Calculated properties

1. Mg4NiO5 (P63/mmc): r²SCAN+U mass per unit volume 4.22 g cm⁻³, energy above the lowest-energy combination of other phases 19 meV per atom
2. triclinic Zr7Sr2O16 (P-1): DFT-r2SCAN mass per unit volume 5.60 g cm⁻³, crystal binding energy relative to isolated atoms 7.18 eV per atom
3. cubic Tc2TiTe (Fm-3m): DFT-r2SCAN mass per unit volume 9.92 g cm⁻³, crystal binding energy relative to isolated atoms 5.13 eV per atom, D(EF) 0.083 per eV per atom
4. tetragonal PdBeSe2 (P-4m2): DFT-r2SCAN mass per unit volume 5.82 g cm⁻³, energy above the lowest-energy combination of other phases 29 meV per atom, crystal binding energy relative to isolated atoms 3.87 eV per atom
5. Mg3PbO (Pm-3m): r²SCAN+rVV10 mass per unit volume 5.96 g cm⁻³, energy above the lowest-energy combination of other phases 205 meV per atom, crystal binding energy relative to isolated atoms 3.38 eV per atom, D(EF) 0.07 per eV per atom
6. tetragonal SnZn4P4 (P-4m2): DFT-r2SCAN mass per unit volume 4.62 g cm⁻³, energy above the lowest-energy combination of other phases 30 meV per atom, crystal binding energy relative to isolated atoms 2.76 eV per atom
7. monoclinic VCrCa2O6 (P21/c): r²SCAN+U mass per unit volume 4.36 g cm⁻³
8. AgGeSbSe3 (P21/c): DFT-r2SCAN mass per unit volume 5.37 g cm⁻³, energy above the lowest-energy combination of other phases 54 meV per atom, crystal binding energy relative to isolated atoms 3.01 eV per atom